Experiment gives GeS2 (amorphous) an optical gap of 3.2 eV (298 K, approximate). Experiment gives GeS2 (orthorhombic, Fdd2) a density of 2.94 g/cm³ (287 K). Calculations on GeS2 (space group P21/c) with HSE06+D3 yield a computed least direct gap of 3.59 eV, a computed band gap with spin-orbit coupling of 3.30 eV, a density of 3.26 g/cm³ and an energy above competing phases of 10 meV/atom. Calculations on As16In15Pd (space group I-42m) with r²SCAN+rVV10 yield a volume of 28 Å³ per atom. With r2SCAN meta-GGA, we obtain for S5Sc6Se (space group C2/m) a volume of 18 Å³ per atom. With HSE06 hybrid DFT, we obtain for Ca3ClH5 (space group Cmcm) a computed least direct gap of 3.29 eV.